DFT results

Q: What does r²SCAN give for Pd1 Sn1 Tb1 (No. 189)?
A: The ΔH$_f$ is -1.0 eV per atom.

Task: estimate the r²SCAN result for Al1 N3 Y4 (No. 194).
Answer: ΔH$_f$ -1.5 eV per atom